Simulation summary

formula	symmetry	case	functional	remark	calculated VBM–CBM gap [eV]
Nb4C3N	Fmm2	-	HSE06	-	0.00
MgNi2Al	P4/mmm	-	PBEsol	-	0.00
Ge2TeSe4S2	C2, monoclinic	-3% uniaxial strain along [010]	HSE06	doubtful	0.24
SrBe2N2	I4/mcm	-	mBEEF	-	2.51